First-principles data

Q: What does r2SCAN give for trigonal Hf2Pd3Si4 (space group P-3m1)?
A: The density of states within about 0.2 eV of the Fermi level is 0.404 states/eV per atom.

Task: estimate the LDA result for BaTaO3 (space group Pm-3m).
Answer: density of states within about 0.2 eV of the Fermi level 0.224 states/eV per atom, shear modulus (Hill average) 106.0 GPa, Young's modulus (Hill average) 272.5 GPa, elastic constant C11 419.5 GPa, elastic constant C12 108.6 GPa and elastic constant C44 81.63 GPa

Task: estimate the r2SCAN result for tetragonal CdZr2Mo (space group P4/mmm).
Answer: density of states within about 0.2 eV of the Fermi level 0.816 states/eV per atom

Task: estimate the HSE06 result for tetragonal Ti5Ta4Co (space group P4/mmm).
Answer: density of states within about 0.2 eV of the Fermi level 0.962 states/eV per atom

Task: estimate the AM05 result for cubic Ta3Ni (space group Pm-3n) (remark: doubtful: the average over energy may be far from the value at the Fermi level itself, and can even change the other way).
Answer: density of states within about 0.2 eV of the Fermi level 0.981 states/eV per atom

Q: What does GFN1-xTB (tight binding) give for tetragonal W5Se2 (space group I4/mmm) (remark: doubtful: it relaxed to a cell whose proportions differ from the given one's by over 8%)?
A: The density of states within about 0.2 eV of the Fermi level is 0.672 states/eV per atom, the shear modulus (Hill average) is 28.10 GPa, the Young's modulus (Hill average) is 75.56 GPa, the elastic constant C11 is 165.1 GPa, the elastic constant C12 is 53.88 GPa and the elastic constant C13 is 54.68 GPa.

Task: estimate the PBEsol+SOC result for orthorhombic Sc4GeSe3 (space group Cmmm).
Answer: density of states within about 0.2 eV of the Fermi level 0.447 states/eV per atom

Task: estimate the PBEsol result for tetragonal W2CoNi4Cu (space group P4/mmm).
Answer: density of states within about 0.2 eV of the Fermi level 1.871 states/eV per atom

Q: What does r2SCAN+D3(BJ) give for monoclinic WSe2 (space group P21/m) (remark: doubtful)?
A: The density of states within about 0.2 eV of the Fermi level is 0.141 states/eV per atom.

Q: What does r2SCAN+D3(BJ) give for Ba6AlBiSb (space group P-6)?
A: The density of states within about 0.2 eV of the Fermi level is 0.917 states/eV per atom.

Task: estimate the r2SCAN result for cubic CrAu3 (space group Pm-3m) ((001)-plane biaxial strain: +2%).
Answer: density of states within about 0.2 eV of the Fermi level 0.333 states/eV per atom, mean Fermi velocity 6.742 10⁵ m/s, spin polarisation near the Fermi level -13.98 %, largest spin moment on one atom 4.072 μB, orbital moment of the most magnetic element -0.025 μB and mean in-plane stress, positive in tension 1.761 GPa

Q: What does PBEsol give for tetragonal Mo8Sn (space group I4/mmm)?
A: The density of states within about 0.2 eV of the Fermi level is 0.893 states/eV per atom.

Task: estimate the PBEsol result for Hf4AuHgC2 (space group P-6m2).
Answer: density of states within about 0.2 eV of the Fermi level 0.516 states/eV per atom

Q: What does PBEsol give for orthorhombic TiSi2 (space group Cmmm)?
A: The density of states within about 0.2 eV of the Fermi level is 0.345 states/eV per atom.

Task: estimate the HISS result for CoCuAuNi2 (space group P4mm) (+1.6% biaxial strain in the (001) plane, other dimensions held).
Answer: density of states within about 0.2 eV of the Fermi level 0.220 states/eV per atom, spin polarisation near the Fermi level -6.11 % and largest spin moment on one atom 1.885 μB

Q: What does HSE06 give for monoclinic PtAgCu2 (space group P2/m)?
A: The density of states within about 0.2 eV of the Fermi level is 0.227 states/eV per atom and the mean Fermi velocity is 10.77 10⁵ m/s.

Q: What does SOGGA give for tetragonal Ti2Cu3 (space group P4/nmm) ([100], [001] shear strain component = +1.12%)?
A: The density of states within about 0.2 eV of the Fermi level is 0.484 states/eV per atom, the spin polarisation near the Fermi level is -5.53 % and the largest spin moment on one atom is 0.242 μB.

Task: estimate the GAM result for tetragonal Ba2RuMgN (space group P4/mmm).
Answer: density of states within about 0.2 eV of the Fermi level 0.659 states/eV per atom, shear modulus (Hill average) 23.06 GPa, Young's modulus (Hill average) 59.35 GPa, elastic constant C11 81.83 GPa, elastic constant C12 1.47 GPa and elastic constant C13 26.28 GPa

Q: What does PBEsol give for trigonal Ce2CN2O2 (space group P-3m1) (with the lattice vectors of Yb2CN2O2)?
A: The density of states within about 0.2 eV of the Fermi level is 1.410 states/eV per atom, the spin polarisation near the Fermi level is 78.21 % and the largest spin moment on one atom is 0.820 μB.

Task: estimate the HSE06 result for 211 MAX phase Ti2AlC (uniaxial [0001] strain of +1%).
Answer: density of states within about 0.2 eV of the Fermi level 0.239 states/eV per atom, energy relative to the unstrained cell 1.280 meV/atom and uniaxial stress, positive in tension 2.877 GPa

Task: estimate the MS-B86bl result for trigonal Ta2VSiC4 (space group P3m1).
Answer: density of states within about 0.2 eV of the Fermi level 0.506 states/eV per atom

Task: estimate the r2SCAN result for tetragonal NpAsS (space group P4/nmm) ((001)-plane biaxial strain: +0.5%).
Answer: density of states within about 0.2 eV of the Fermi level 0.521 states/eV per atom, spin polarisation near the Fermi level 70.89 %, largest spin moment on one atom 3.563 μB, energy relative to the unstrained cell 0.765 meV/atom and mean in-plane stress, positive in tension 1.062 GPa

Task: estimate the r2SCAN result for Ti (space group P6/mmm) (+1% uniaxial strain along [0001]) (remark: doubtful: the average over energy may be far from the value at the Fermi level itself, and can even change the other way).
Answer: density of states within about 0.2 eV of the Fermi level 0.851 states/eV per atom

Q: What does PBEsol give for monoclinic Sc4SSe5 (space group C2/m)?
A: The density of states within about 0.2 eV of the Fermi level is 0.155 states/eV per atom.

Task: estimate the r2SCAN result for tetragonal Cu2CoAl4 (space group P4/mmm).
Answer: density of states within about 0.2 eV of the Fermi level 0.397 states/eV per atom, shear modulus (Hill average) 75.06 GPa, Young's modulus (Hill average) 189.8 GPa, elastic constant C11 256.3 GPa, elastic constant C12 41.89 GPa and elastic constant C13 99.63 GPa

Q: What does PBEsol give for Cr4Ga (space group I4/m) (on the lattice of Fe4Ga)?
A: The density of states within about 0.2 eV of the Fermi level is 1.159 states/eV per atom.

Q: What does optPBE-vdW give for monoclinic Rh2MnSe6 (space group C2/m)?
A: The density of states within about 0.2 eV of the Fermi level is 0.435 states/eV per atom, the spin polarisation near the Fermi level is -39.89 % and the largest spin moment on one atom is 1.769 μB.

Q: What does LDA give for monoclinic Hg3Sn2Se2Te3 (space group C2/m)?
A: The density of states within about 0.2 eV of the Fermi level is 0.299 states/eV per atom.

Task: estimate the LAK result for hexagonal La2GaAl2Pb (space group P-6m2).
Answer: density of states within about 0.2 eV of the Fermi level 0.378 states/eV per atom

Task: estimate the r2SCAN result for orthorhombic RhSbS (space group Pmn21) (uniaxial [100] strain of -1.5%).
Answer: density of states within about 0.2 eV of the Fermi level 0.027 states/eV per atom, energy relative to the unstrained cell 1.938 meV/atom and uniaxial stress, positive in tension -2.039 GPa

Q: What does PBEsol give for MnFe2PtNi4 (space group P4/mmm)?
A: The density of states within about 0.2 eV of the Fermi level is 0.984 states/eV per atom, the spin polarisation near the Fermi level is -12.68 %, the largest spin moment on one atom is 2.893 μB, the orbital moment of the most magnetic element is 0.006 μB, the shear modulus (Hill average) is 94.86 GPa and the Young's modulus (Hill average) is 245.9 GPa.

Task: estimate the rev-vdW-DF2 result for monoclinic MoPdTe4 (space group Cm).
Answer: density of states within about 0.2 eV of the Fermi level 0.527 states/eV per atom